When a Hf atom (in C6H18HfN3; bonded to 3 N, and to 2 O of the surface) of the adsorbed product of the step O-H* + HfCp(NMe2)3 → O-Hf(NMe2)3* + CpH on low-cristobalite SiO₂ (101) facet terminated by single silanols at 4.9/nm² (coverage 0.61 per nm²) is calculated with HSE06 ΔSCF on r2SCAN+rVV10 geometries (remark: not checked against measurements; the product may have lower forms; less sure for a transition metal in a compound), the core-level Hf 4f7/2 binding-energy shift (relative to Hf bonded to 3 N and 5 C in gaseous HfCp(NMe2)3) is 0.65 eV.
We ran DFT-HSE06 on substitutional Nb on the In site (NbIn) in cubic InAs (#216) and found that its distance from the Nb atom to its nearest neighbour, As (charge +2) is 2.48 Å and its displacement of the Nb atom from the lattice site (charge +2) is 0.08 Å.